First-principles data

r²SCAN+rVV10 predicts that a free-standing (110) slab of nonpolar orthorhombic (Pbcn) Hf0.5Zr0.5O2 with 4 cation layers (indexed on a 5.0 × 5.7 × 5.2 Å cell, Hf and Zr in alternate planes, bare) (remark: not checked against measurements) has a ⟨dM–O⟩ for surface μ_2-O of 2.00 Å, an average q_Bader of surface O bound to 2 cations of -1.25 e, a ⟨dM–O⟩ for surface μ_3-O of 2.09 Å and an average q_Bader of surface O bound to 3 cations of -1.35 e.
r²SCAN+rVV10 predicts that a polar o-phase (Pca21) HfO2 (111) film with 3 layers of metal ions and vacuum on both sides (polar axis c, with 1 × (OH⁻ added on the positive face and H⁺ added on the negative face) per 45 Å² cell) (remark: not checked against measurements) has a mean cation–O bond length for 2-coordinate O on the negatively polarized surface of 2.00 Å, a Bader charge averaged over O atoms bound to 2 cations on the face with negative polarization charge of -1.28 e, a mean cation–O bond length for 3-coordinate O on the negatively polarized surface of 2.14 Å, a Bader charge averaged over O atoms bound to 3 cations on the face with negative polarization charge of -1.33 e, a mean cation–O bond length for 4-coordinate O on the negatively polarized surface of 2.17 Å and a Bader charge averaged over O atoms bound to 4 cations on the face with negative polarization charge of -1.33 e.